First-principles data

## MgPtIn, (100)-oriented slab, about 14 Å thick
r2SCAN results
N(E) within ~0.2 eV of EF: 0.253 states/eV per atom

## Pb4Sn4Se2TeS5 [Immm]
r2SCAN results
atomic volume: 27.3 Å³/atom